Compound  Symmetry  Functional  Volume per atom [Å³ per atom]
NbMoGe2  Imm2  PBEsol  16.6
orthorhombic ordered In$_{0.5}$Ga$_{0.5}$As$_{0.25}$P$_{0.75}$  Pmm2  PET-OMat-S (machine-learned potential)  24.3